Simulation summary

Q: What does WC give for FeAs [I41md, #109]?
A: The magnetic moment is 0.98 μB per atom.

Task: estimate the r2SCAN result for Mn3Ge [P63/mmc, #194] (at 8 GPa) (remark: doubtful: the run may have ended in a false, metastable or unconverged electronic or spin state).
Answer: volume 11.6 Å³ per atom